Simulation summary

HSE run on monoclinic HfO2, indium–fluorine complex (In_Hf–F_O), charge -1, spin 1/2, on the O site with 3 Hf at a mean 2.08 Å, about C1 symmetry, nucleus: O with 3 Hf at 2.07 to 2.19 Å and 1 In at 2.41 Å, 2.41 Å from the atom with the most spin (remark: this charge is never the stable one) finished: p-orbital spin population in the atom's PAW sphere = 0.015 electrons